Calculated properties

Compound; Case; Method; Remark; 1σ scatter in ΔEB(Zn 2p) over 6 sites where the atom is Zn [eV]
amorphous In-Ga-Zn oxide (In:Ga:Zn = 3:1:1); nearest metal to an H on metal at an O vacancy holding one H (charge +1); LAK ΔSCF on r2SCAN geometries; "not checked against measurements; a learned potential made the glass"; 0.25